[PBEsol] CaPb [P4/mmm, #123] (remark: doubtful: the cell and its end members may not have kept one structure): enthalpy of mixing ΔH_mix with respect to pure Fm-3m calcium and Fm-3m lead = -570.9 meV per atom